When Mg$_{3}$S$_{2}$Te [Cm, #8] is calculated with HSE06, the calculated band gap is 3.0 eV.
We ran GW (G0W0@HSE06) on BiHgZn$_{2}$I$_{3}$ [Pm, #6] and found that its calculated band gap is 1.5 eV.
We ran HISS on Pd2Pt6In [Imm2] and found that its calculated band gap is 0.0 eV.
When K2BiSbS2Se2 [Cm] is calculated with GW (G0W0@PBEsol), the calculated band gap is 1.5 eV.